Computed values

Crystal, Symmetry, Method, Shear modulus [GPa], Young's modulus [GPa]
orthorhombic Li4TiO4, "Cmcm, No. 63", DFT-r2SCAN, 46, 117